When Ni on Zr's site in monoclinic ZrO2 in P21/c (charge -2, spin 1, about C1 symmetry, nucleus: O with 2 Zr at 2.01 to 2.09 Å and 1 Ni at 2.11 Å, 2.11 Å from the atom with the most spin) is calculated with r2SCAN on HSE06 geometries (remark: in a test radical the isotropic part was over 25% off the all-electron value), the isotropic ¹⁷O hyperfine coupling a is -21.5 MHz and the axial ¹⁷O hyperfine coupling b (A∥ = a + 2b) is -4.10 MHz.
We ran PBEsol on HSE06 geometries on Hf on Al's site next to a vacancy of Al in θ-Al2O3 in C2/m (charge +1, spin 3/2, on the Al site with 4 O at a mean 1.77 Å and the Al site with 4 O at a mean 1.77 Å, about Cs symmetry, nucleus: O with 1 Al at 1.81 Å and 1 Hf at 1.98 Å, 2.92 Å from the atom with the most spin) (remark: the ground state is unsure) and found that its isotropic ¹⁷O hyperfine coupling a is -13.9 MHz, its axial ¹⁷O hyperfine coupling b (A∥ = a + 2b) is -28.4 MHz, its quadrupole coupling eQVzz/h of ¹⁷O is -9.89 MHz and its net spin on the atom (in its Voronoi cell) is 0.575 electrons.
We ran r2SCAN on HSE06 geometries on Mg on Hf's site next to N on O's site in HfO2 in Pca21 (charge +2, spin 1/2, on the O site with 3 Hf at a mean 2.10 Å, about C1 symmetry, nucleus: O with 1 N at 1.36 Å, 2 Hf at 2.24 to 2.39 Å and 1 Mg at 2.36 Å, 1.36 Å from the atom with the most spin) (remark: the electron may be partly the host's own; in a test radical the isotropic part was over 25% off the all-electron value) and found that its isotropic ¹⁷O hyperfine coupling a is -25.9 MHz and its axial ¹⁷O hyperfine coupling b (A∥ = a + 2b) is -24.6 MHz.